Computed values

Q: What does r²SCAN+rVV10 give for the reaction Si-O + NH3 → Si-NH2 + H-O of one molecule with one Si-O bond in amorphous Si44O66 (SiOₓ, x = 1.5) (at one 1.62 Å bond picked as typical, with the attacked Si bonded to 3 O and 1 Si, and the leaving O to 2 Si at an angle of 150° to the bond, at the transition state) (remark: the glass is a bond-switching model)?
A: The imaginary frequency (rest of the glass fixed) is 257 cm^-1, the Si···O separation of the attacked centre and the leaving atom is 2.29 Å, the distance between the attacked Si and the N of the molecule is 1.80 Å, the N–H distance (N from the molecule, H the transferred atom) is 1.48 Å and the interatomic distance between the departing O and the migrating H is 1.08 Å.

Task: estimate the DFT (r2SCAN) result for CdTe (#216) (uniaxial strain εzz, z ⊥ (100), εxx = εyy = εxy = 0) (remark: past the first instability in r2SCAN).
Answer: volumetric strain at a tensile strain of 27% 27.0 %, volumetric strain at a tensile strain of 30% 30.0 %, volumetric strain at a tensile strain of 33% 33.0 %, volumetric strain at a tensile strain of 36% 36.0 %, volumetric strain at a tensile strain of 39% 39.0 % and volumetric strain at a tensile strain of 42% 42.0 %

Q: What does rev-vdW-DF2//r²SCAN+rVV10 give for the reaction La* + 3 CH3COOH(g) → La vacancy holding 3 H + La(CH3COO)3(g) at a top La atom (originally bonded to 6 O) on clean hexagonal La2O3(0001) surface (cell area 1.20 nm²) (remark: r2SCAN+rVV10 missed its lab check on which materials etch)?
A: The energy of the overall reaction per atom removed is -1.34 eV.

Task: estimate the r²SCAN+rVV10 result for a surface Ru atom (bonded to 9 Ru, and to N of the adsorbate; 1.1 Å below the adsorbate-free surface's top heavy atom; one of 2 alike) beside intact adsorbed Mo(NtBu)2(NMe2)2 on Ru(0001), with a quarter layer of O in hcp hollows (2×2) (coverage 0.57 per nm²).
Answer: smallest bonded Ru–Ru distance 2.62 Å, d_max(Ru–Ru) 2.77 Å and d(Ru–N_ads) 2.23 Å